DFT results

In4SiGeS10 [P1, #1]
functional: r2SCAN
remark: doubtful
hole conductivity effective mass (directional harmonic mean): 0.953 m_e

α-MgCl2 [R-3m, #166], nanosheet, 4 layers
functional: r²SCAN+D3(BJ)
hole conductivity effective mass (directional harmonic mean): 7.158 m_e

Pb2CdO2I2 [C2/m, #12]
functional: rVV10
hole conductivity effective mass (directional harmonic mean): 1.176 m_e
G_VRH: 15.51 GPa
Young's modulus (Voigt–Reuss–Hill average): 40.40 GPa
isotropic Poisson ratio (VRH): 0.303

CaAg2GeF8 [Cmmm, #65]
functional: r²SCAN+SOC
remark: doubtful
hole conductivity effective mass (directional harmonic mean): 6.945 m_e

Mg2CdZn2Te5 [I-4m2, #119]
functional: TM
hole conductivity effective mass (directional harmonic mean): 0.335 m_e

Hf3Zr2Se10 [C2/m, #12]
functional: r²SCAN+D3(BJ)
hole conductivity effective mass (directional harmonic mean): 0.549 m_e

Zn4Sn2SiGeN8 [Pm, #6]
functional: r2SCAN
hole conductivity effective mass (directional harmonic mean): 0.525 m_e
median energy of optical excitations: 7.435 eV
enthalpy of mixing ΔH_mix from the Pmn21 end members Zn2SnGeN4 and Zn2SnSiN4: 2.652 meV/atom

CdZn4SeTe4 [R3m, #160]
functional: r2SCAN
hole conductivity effective mass (directional harmonic mean): 0.307 m_e

InAl4P4As [Imm2, #44]
functional: r2SCAN
remark: doubtful
hole conductivity effective mass (directional harmonic mean): 0.368 m_e

HfSi2C3 [Imm2, #44]
functional: r²SCAN+D3(BJ)
hole conductivity effective mass (directional harmonic mean): 0.903 m_e

VTe2H [R3m, #160], nanosheet, 3 layers
functional: TASK
hole conductivity effective mass (directional harmonic mean): 0.344 m_e

Sr4BiTe2Br [I4/mmm, #139]
functional: PBEsol
hole conductivity effective mass (directional harmonic mean): 0.358 m_e
G_VRH: 19.19 GPa
Young's modulus (Voigt–Reuss–Hill average): 47.82 GPa
C11: 81.03 GPa
C12: 9.38 GPa